## monoclinic Al$_5$GaN$_3$P$_3$ in Cm, monoclinic, +0.5% biaxial strain in the (001) plane
MACE-MPA-0 (machine-learned potential) results
volume: 15 A^3/atom

## antiperovskite AlLa$_3$N
PBEsol results
volume: 25 A^3/atom